Computed values

Within GGA-PBE, ferroelectric LiTaO<sub>3</sub> in R3c (under biaxial strain of +3.6% in the (0001) plane, other dimensions fixed) is found to have an average nearest-neighbor distance ⟨d<sub>NN</sub>⟩ of 1.996 Å, a smallest first-neighbour distance of lithium of 2.249 Å and a longest Li bond length in the first coordination shell of 2.293 Å.
tetragonal HfTi<sub>2</sub>NbN<sub>4</sub> in P4mm (under biaxial strain of +1.5% in the (100) plane, other dimensions fixed) was studied in GGA-PBEsol, where its average nearest-neighbor distance ⟨d<sub>NN</sub>⟩ equals 2.128 Å, its smallest first-neighbour distance of titanium equals 2.045 Å and its longest Ti bond length in the first coordination shell equals 2.259 Å.
Within GGA-PBE, monoclinic NbWV<sub>2</sub>O<sub>8</sub> in P2/m (+1.5% strain along [100], no Poisson relaxation) is found to have an average nearest-neighbor distance ⟨d<sub>NN</sub>⟩ of 1.978 Å, a smallest first-neighbour distance of oxygen of 1.940 Å and a longest O bond length in the first coordination shell of 2.045 Å.
Within GGA-PBEsol, trigonal MgZn<sub>5</sub>Se<sub>3</sub>Te<sub>3</sub> in P3m1 ([11-20]–[0001] shear strain: +2.25%) is found to have an average nearest-neighbor distance ⟨d<sub>NN</sub>⟩ of 2.500 Å, a smallest first-neighbour distance of selenium of 2.438 Å and a longest Se bond length in the first coordination shell of 2.557 Å.
Within GGA-PBEsol, In2Ga2SbBi3 in Pm (-3.6% biaxial strain in the (001) plane, other dimensions held) is found to have an average nearest-neighbor distance ⟨d<sub>NN</sub>⟩ of 2.928 Å, a smallest first-neighbour distance of gallium of 2.870 Å and a longest Ga bond length in the first coordination shell of 2.967 Å.
monoclinic FeTaO<sub>4</sub> in P2<sub>1</sub>/c (+2.4% strain along [100], no Poisson relaxation) was studied in GGA-PBE, where its average nearest-neighbor distance ⟨d<sub>NN</sub>⟩ equals 2.002 Å, its smallest first-neighbour distance of iron equals 2.030 Å and its longest Fe bond length in the first coordination shell equals 2.100 Å.
Within GGA-PBEsol, Na2BiNbO6 in R3 (on the lattice of Na2TaNbO6) is found to have an average nearest-neighbor distance ⟨d<sub>NN</sub>⟩ of 2.026 Å and a Bi-site bond length averaged over the 6 nearest neighbours of 2.074 Å.
rhombohedral BiRuFe<sub>2</sub>O<sub>6</sub> in R3 ([0001]–[1-100] shear strain: +1.8%) was studied in GGA-PBE, where its average nearest-neighbor distance ⟨d<sub>NN</sub>⟩ equals 1.991 Å, its smallest first-neighbour distance of oxygen equals 1.929 Å and its longest O bond length in the first coordination shell equals 2.290 Å.